DFT results

At the r²SCAN+D4 level, a Lu atom occupying a Ba lattice site (Lu_Ba) in triclinic BaZnP2O7 (barium zinc pyrophosphate) (No. 2) (site fraction 1/4) (remark: doubtful: it includes the strain energy of another functional's geometry) shows a ΔE_sub of 2.6 eV.
According to HISS, the (111) surface plane of cubic nickel nitride (Ni8N) (No. 225) (8.2 Å thick layer) has a magnetization M of 0.7 Bohr magnetons per atom.
At the r²SCAN+D3(BJ) level, a Sb atom occupying a Ge lattice site (Sb_Ge) in orthorhombic copper germanate (doped with 25% antimony) (remark: not the ground state) shows a total magnetization of the cell of 3.042 Bohr magnetons and a maximum local spin moment of 0.603 Bohr magnetons.
At the MACE-MPA-0 (machine-learned potential) level, Mn substituting for Co in SrIrCoSi2 (I-4m2) (1 in 5) shows a ΔE_sub of 0.5 eV.
According to r²SCAN+SOC, a Pt atom occupying a Pd lattice site (Pt_Pd) (13-fold site) in tetragonal lanthanum rhodium palladium boride (La2Rh2Pd4B) (No. 123) (site fraction 1/16) (remark: doubtful) has a density of states within about 0.4 eV of the Fermi energy of 0.197 states/eV per atom.
According to HSE06 hybrid DFT, a neutral Ga vacancy (site 4 of 5) in a sheet of InGa5TeSe5 (36-atom cell) (remark: doubtful) has an ionisation energy of 5.6 eV.
According to GGA-PBEsol, the (110) surface of ZrTi2Nb2N5 (I4mm) (4.4 Å film) has a work function Φ of 3.0 eV.
At the r2SCAN meta-GGA level, a (100)-oriented tetragonal FO4Rb3 surface (No. 139) (6.1 Å thick layer) shows a mean nearest-neighbor separation of 2.028 angstrom, a film thickness t from the outermost nuclear positions of 4.048 angstrom and a smallest interatomic separation of 1.312 angstrom.
At the r2SCAN meta-GGA level, Ga2AlB2P5 (Cm) shows a computed direct gap Eg,dir of 1.249 eV.
According to r2SCAN meta-GGA, Mg2IrCu3 (R-3m) has a unit cell dimension a of 4.820 angstrom and a c-axis lattice parameter of 12.95 angstrom.
At the PET-OMAD-S (machine-learned potential) level, the (100) surface plane of tetragonal yttrium ruthenium silicide (YRuSi) (No. 129) (14.6 Å thick layer) shows a surface energy of 1.7 J m⁻².
At the DFT-LDA level, Te substituting for Cl in Cs2NaVCl6 (Fm-3m) (16.7% Te) shows a density of states within about 0.4 eV of the Fermi energy of 0.346 states/eV per atom, a spin polarisation near the Fermi level of 97.14 %, a total magnetization of the cell of 1 Bohr magnetons and a maximum local spin moment of 1.268 Bohr magnetons.